Computed values

r²SCAN+rVV10 predicts that a surface O atom (bonded to Si, and to Si of the adsorbate; level with the adsorbate-free surface's top heavy atom) beside the adsorbed product of the step O-H* + SiMe2(NMe2)2 → O-SiMe(NMe2)2* + CH4 on α-cristobalite SiO2(101) with 4.9 single silanols per nm² (coverage 0.61 per nm²) (remark: the product may have lower forms) has a d_O-Si of 1.60 Å and an O–Si(ads) bond length of 1.64 Å.